Simulation summary

La2PdCuGe2 in P-6m2, hexagonal, P = 6 GPa by LDA -> near-Fermi-level density of states (DOS, window half-width ≈ 0.2 eV) 0.693 states/eV per atom
Cu4S3O in I-42m, tetragonal by HSE06 -> near-Fermi-level density of states (DOS, window half-width ≈ 0.2 eV) 0.332 states/eV per atom
Hf3C2F in P-3m1, trigonal, at the lattice parameters of Hf3C2N by r²SCAN -> near-Fermi-level density of states (DOS, window half-width ≈ 0.2 eV) 0.281 states/eV per atom
Zr4BN3 in Pm-3m, cubic by LDA (VWN) -> near-Fermi-level density of states (DOS, window half-width ≈ 0.2 eV) 0.331 states/eV per atom
Ti2CuSn in P4/mmm by r²SCAN -> near-Fermi-level density of states (DOS, window half-width ≈ 0.2 eV) 0.939 states/eV per atom, mean Fermi speed 3.110 10⁵ m/s, direction-averaged Drude plasma frequency 4.405 eV, ħω_p,ab 4.721 eV, c-axis Drude plasma frequency 3.693 eV, mean ρ0 × λ over crystal directions 9.878 10⁻¹⁶ Ω m²
WSi3C4 in Amm2, -3% biaxial strain in the (001) plane by GFN1-xTB (tight binding) -> near-Fermi-level density of states (DOS, window half-width ≈ 0.2 eV) 0.087 states/eV per atom, strain energy 18.11 meV atom⁻¹, half-trace of the in-plane stress tensor (compression negative) -8.641 GPa
Pd4AuSn in C2/m, monoclinic, uniaxial strain ∥ [001]: +1.5% by r²SCAN -> near-Fermi-level density of states (DOS, window half-width ≈ 0.2 eV) 0.369 states/eV per atom, strain energy 0.871 meV atom⁻¹, applied uniaxial stress (σ > 0 for tension) 1.171 GPa
BaCa in P4/mmm, tetragonal by MS1 -> near-Fermi-level density of states (DOS, window half-width ≈ 0.2 eV) 1.734 states/eV per atom, mean Fermi speed 2.403 10⁵ m/s